Within DFT-r2SCAN, MgAm2(BO3)2 in C2/m is found to have a mean Bader charge (Mg) of 1.77 e, a mean Bader charge (Am) of 1.57 e, a mean Bader charge (B) of 2.38 e and a mean Bader charge (O) of -1.61 e. Within DFT-r2SCAN, half-Heusler MnNiSb is found to have a mean Bader charge (Mn) of 0.78 e, a mean Bader charge (Ni) of -0.61 e and a mean Bader charge (Sb) of -0.18 e. MgHf5 in P-62m was studied in DFT-r2SCAN, where its mean Bader charge (Mg) equals 1.48 e and its mean Bader charge (Hf) equals -0.30 e. Sr2CaPd7B2 in R-3m was studied in DFT-r2SCAN, where its mean Bader charge (Sr) equals 1.31 e, its mean Bader charge (Ca) equals 1.42 e, its mean Bader charge (Pd) equals -0.61 e and its mean Bader charge (B) equals 0.12 e. Within DFT-r2SCAN, Na2Au in I4/mcm is found to have a mean Bader charge (Na) of 0.71 e and a mean Bader charge (Au) of -1.42 e. K3Cr3TaSe8 in R-3m was studied in r2SCAN+rVV10, where its mean Bader charge (K) equals 0.79 e, its mean Bader charge (Cr) equals 1.27 e, its mean Bader charge (Ta) equals 1.88 e and its mean Bader charge (Se) equals -1.01 e. HfNb2 in I4/mmm was studied in DFT-r2SCAN, where its mean Bader charge (Hf) equals 0.71 e and its mean Bader charge (Nb) equals -0.36 e. LaCu3Rh4O12 in Im-3 was studied in r2SCAN+U, where its mean Bader charge (La) equals 2.15 e, its mean Bader charge (Cu) equals 1.21 e, its mean Bader charge (Rh) equals 1.58 e and its mean Bader charge (O) equals -1.01 e.